We ran HISS on Mg₅Zn [No. 38] (biaxial ε_∥ = +2%, (100) plane) and found that its DOS near E_F (about ±0.2 eV) is 0.305 states/eV per atom, its energy relative to the unstrained structure is 4.615 meV atom⁻¹ and its half-trace of the in-plane stress tensor (compression negative) is 1.617 GPa.

We ran LDA (VWN) on Re₃Ge [No. 139] and found that its DOS near E_F (about ±0.2 eV) is 1.157 states/eV per atom and its average Fermi velocity is 3.962 10⁵ m/s.

When SrAu3Ga2 [P6/mmm] is calculated with MS2, the DOS near E_F (about ±0.2 eV) is 0.427 states/eV per atom.

When C₆H₁₆O₁₄ [No. 2] (-1.5% equibiaxial strain in (001), other strain components zero) is calculated with DFT (LDA), the calculated E_gap is 5.80 eV.

We ran SevenNet-0 (machine-learned potential) on LiTiHf₂O₆ [No. 87] (remark: without LO-TO splitting) and found that its maximum zone-center phonon frequency (no LO-TO splitting) is 988 cm⁻¹.

We ran PET-OMat-S (machine-learned potential) on Co₂NiAl [No. 225] (+1.6% strain applied along the [111] axis) and found that its volume per atom is 11.4 Å^3/atom.

When MnPt2Ga [Fm-3m] is calculated with DFT (r2SCAN), the magnetic moment is 1.10 μB/atom.

When AuSbAs [No. 198] is calculated with r2SCAN+SOC, the volume per atom is 22.7 Å^3/atom.

When Zr5In3 [Cmmm] is calculated with DFT (r2SCAN), the lattice constant a is 8.914 Å, the cell length b is 8.933 Å, the lattice parameter c is 4.474 Å, the crystal density is 7.463 g/cm^3 and the nearest-neighbor distance averaged over all atoms is 3.119 Å.

When Zr₂Si [No. 62] (biaxial ε_∥ = +1.2%, (001) plane) is calculated with mBEEF, the calculated E_gap is 0.00 eV. Measurements on unstrained Zr2Si (tetragonal, I4/mcm) find a band gap of 0 eV (metallic, no gap).

When CoNi₅ [No. 123] (biaxial ε_∥ = +1%, (001) plane) is calculated with hybrid DFT (HSE06), the DOS near E_F (about ±0.2 eV) is 0.417 states/eV per atom, the spin polarisation near the Fermi level is -54.24 % and the largest single-site spin moment (m_max) is 2.148 μ_B.

We ran DFT-PBEsol on FeCo₄Cu₈ [No. 12] (pressure: 8 GPa) (remark: doubtful: the average over energy may be far from the value at the Fermi level itself, and can even change the other way) and found that its DOS near E_F (about ±0.4 eV) is 0.842 states/eV per atom.